Calculated properties

crystal & symmetry & case & functional & result \\
\hline
SnSi$_{9}$ & R3m & - & DFT (r2SCAN) & cell length a 3.928 Å; c-axis length 48.20 Å \\
GaAlN$_{2}$ & P3m1 & (11$\bar{2}$0) slab, slab thickness = 9.5 Å & DFT-LDA & computed minimum vertical band gap 2.212 eV \\